Simulation summary

Calculations on a neutral W-on-Ta antisite (3-fold site) in Ta2NbWC3 (R3m) (28-atom cell) with DFT-r2SCAN yield a mean radial displacement of the defect's first coordination shell (positive outward) of -0.017 Å and a largest atomic shift in the host crystal of 0.031 Å. Calculations on CdSiAsP (I2_12_12_1, no. 24) with DFT-HSE06 (remark: doubtful: it includes the strain energy of another functional's geometry) yield a mixing enthalpy with respect to I-42d CdSiP2 and I-42d CdSiAs2 of 6.831 meV per atom. Calculations on the (110) surface of Co2Ni3Al2 (C2/m) (9.8 Å film) with DFT-PBEsol yield a mean NN distance of 2.367 Å, a z_max − z_min of the slab's atomic positions of 8.836 Å and a minimum nearest-neighbour distance of 2.290 Å. With revTPSS, we obtain for YLuTa2O8 (I-4, no. 82) a hole conductivity effective mass (directional harmonic mean) of 1.962 m0. With mBEEF, we obtain for TiMo3Ga2C2 (P3m1, no. 156) an electronic DOS in a window of about ±0.4 eV centered on the Fermi energy of 0.467 states/eV per atom. With DFT-PBEsol, we obtain for a Va_{Cr}⁰ center (site 2 of 3) in pseudo-hollandite TlCr5S8 (pure-element reservoirs, 28-atom supercell) (remark: not the ground state; doubtful: it relaxed to a cell whose proportions differ from the given one's by over 8%) a defect formation enthalpy ΔHf of 2.05 eV. Calculations on the (10-10) surface of Zr3CuAl3Si2 (P-62m) (17.4 Å film) with optB88-vdW yield a theoretical Eg of 0.00 eV. With DFT-HSE06, we obtain for a Si_{Al} center in InGaAlSb3 (Amm2, no. 38) (site fraction 1/4) an electronic DOS in a window of about ±0.4 eV centered on the Fermi energy of 0.279 states/eV per atom. Calculations on a (11-20)-oriented slab of BaZnGe (~9 Å thick, outermost Ba replaced by Sr) with optB88-vdW yield an electron affinity χ of 3.08 eV. With r2SCAN+SOC, we obtain for a neutral Al vacancy (next to 8 Al, 1 Mo, 1 Ti and 2 W) in TiWMoAl9 (Fmm2) (36-atom cell) an electronic DOS in a window of about ±0.4 eV centered on the Fermi energy of 0.238 states/eV per atom. With r2SCAN+rVV10, we obtain for Ni2AlP (P2_1/c, no. 14) an electronic DOS in a window of about ±0.4 eV centered on the Fermi energy of 0.293 states/eV per atom. Calculations on a Ru_{Rh} center (next to 6 Al and 3 U) in URhAl (P-62m, no. 189) (16.7% Ru substitution) with mBEEF yield an electronic DOS in a window of about ±0.4 eV centered on the Fermi energy of 1.513 states/eV per atom, a degree of spin polarisation around EF of 53.75 %, a net μ_spin per cell of 12.82 Bohr magnetons and a largest atomic spin magnetic moment of 2.082 Bohr magnetons. With TM, we obtain for the YZr2N3(001) surface (I4/mmm, no. 139) (d_slab = 13.9 Å) an electronic DOS in a window of about ±0.2 eV centered on the Fermi energy of 0.268 states/eV per atom. With DFT-PBEsol, we obtain for Al substituting for B (site 1 of 3) in NbW2MoB4 (Amm2) (1 in 12) an electronic DOS in a window of about ±0.4 eV centered on the Fermi energy of 0.391 states/eV per atom. With DFT-PBEsol, we obtain for Tl2ZnSnS4 (C2, no. 5) a mean atomic volume of 25.8 Å3/atom. Calculations on a sheet of Hf2TaSn2Se10 (C2/m) (1 layer) with DFT-r2SCAN yield an electronic DOS in a window of about ±0.2 eV centered on the Fermi energy of 0.128 states/eV per atom. Calculations on the (11-20) surface of La4Te3S (R-3m) (8.7 Å film) with DFT-HSE06 yield an electronic DOS in a window of about ±0.2 eV centered on the Fermi energy of 0.526 states/eV per atom. With DFT-r2SCAN, we obtain for the Pt2B(010) surface (Fddd, no. 70) (d_slab = 4.3 Å) a specific surface energy of 1.65 J/m^2. With DFT-HSE06, we obtain for a Va_{K}⁰ center in KTlTeSe4 (Cm, no. 8) (28-atom host supercell) a theoretical widest band gap in the vicinity of the Fermi level of 1.245 eV and a theoretical occupied-unoccupied gap of 0.000 eV. With DFT-PBEsol, we obtain for a Cd_{In}⁰ center in spinel CdIn2Se4 (28-atom host supercell) an electronic DOS in a window of about ±0.4 eV centered on the Fermi energy of 0.424 states/eV per atom. Calculations on InSbSeTe2 (R-3m, no. 166) with GW (G₀W₀@r2SCAN) yield a theoretical Eg of 0.60 eV. Calculations on a Fe_{Al} center in monoclinic AlNbO4 (25% Fe substitution) with r2SCAN+rVV10 yield a net μ_spin per cell of 5 Bohr magnetons and a largest atomic spin magnetic moment of 3.993 Bohr magnetons. With r2SCAN+D3(BJ), we obtain for a P_{S} center (site 1 of 2) in CrS2 (R3m, no. 160) (site fraction 1/32) a substitutional energy of 1.60 eV. Calculations on As substituting for Sb (4-fold site) in Y2Ni4GeSb3 (P-4m2) (1 in 12) with DFT-HSE06 yield a substitutional energy of -0.63 eV. With LAK, we obtain for HfZr3Ir4Sb4 (P-42m, no. 111) (remark: doubtful: it includes the strain energy of another functional's geometry) a ΔEf of -0.82 eV atom⁻¹. With mBEEF, we obtain for a Ti_{Ca} center in cubic inverse perovskite Ca3GeO (site fraction 1/24) a theoretical occupied-unoccupied gap of 0.000 eV. Calculations on BaMnFeAs2 (I-4m2) with DFT-r2SCAN yield an a-axis length of 4.165 Å and a unit-cell parameter c of 12.85 Å. Calculations on Mn substituting for Ir in Ir4Cu3O12 (Im-3) (1 in 8) with DFT-HSE06 yield a largest atomic spin magnetic moment of 2.878 Bohr magnetons. With vdW-DF-cx, we obtain for TaW (R3, no. 146) a theoretical Eg of 0.00 eV. Calculations on a Zr_{V} center (next to 1 Rh and 13 V) in V7Rh (I4/mmm, no. 139) (site fraction 1/28) with DFT-HSE06 (remark: doubtful: it includes the strain energy of another functional's geometry) yield a substitutional energy of 1.83 eV. Calculations on a vanadium-on-manganese substitution in Na2MnTeO6 (R3, no. 146) (site fraction 1/4) with DFT-PBEsol yield a substitutional energy of -1.88 eV. With DFT-r2SCAN, we obtain for a Sn_{Ta} center (next to 12 Co and 4 Ta) in TiTa3Co8 (P-4m2, no. 115) (site fraction 1/6) an a-axis length of 4.774 Å, a unit-cell parameter c of 6.738 Å, a ⟨dNN⟩ (dopant site, 16-fold coordination) of 2.858 Å and a change in cell volume per atom of 0.666 %.